Within r²SCAN, Ni diffusion along the Σ11 (113)[1-10] symmetric tilt grain boundary in fcc Rh (remark: this method missed its lab check) is found to have an energy change on segregation from the lowest-energy site in bulk Rh (negative if energetically favourable) of -0.08 eV.